First-principles data

Compound  Space group  System  Functional  Density of states N(E) averaged over approximately E_F ± 0.2 eV [states/eV per atom]  E(ε) − E(0) [meV atom⁻¹]  avg. in-plane stress (+ = tension) [GPa]
Ti2WMoSi4  Pmm2  (001)-plane biaxial strain: -1.5%  PBEsol  0.440  6.052  -4.288